HSE06 gives HfZr3Pd8 (Immm) a mean atomic volume of 17.1 A^3/atom.

r²SCAN+D4 predicts that SrCdS2O8 (R-3) has a conduction-band effective mass of 0.59 m_e.

MEAM (force field) predicts that B2 PdCu (Pm-3m, cubic) (at 16 GPa) (remark: without LO-TO splitting) has a top zone-centre optical mode of 212 cm⁻¹.

r2SCAN predicts that AgCuCdSnTe4 (I-4, tetragonal) has a mean atomic volume of 32.0 A^3/atom.

r2SCAN predicts that Ba2H2O2ClBr (P3m1, trigonal) (remark: doubtful) has a harmonic mean of the directional hole effective masses of 4.220 m_e.

PBEsol predicts that MgZrO3 (R-3c) has a mean atomic volume of 12.0 A^3/atom.

r²SCAN+D3(BJ)-ATM gives Li6OTe2 (P-3m1) a calculated lowest direct band-gap energy E_dir of 2.083 eV.

MACE-MPA-0 (machine-learned potential) predicts that NbS (niobium monosulfide) (P-6m2, hexagonal) has a frequency of the lowest Γ-point optical mode (negative values denote imaginary frequencies) of 229.5 cm⁻¹.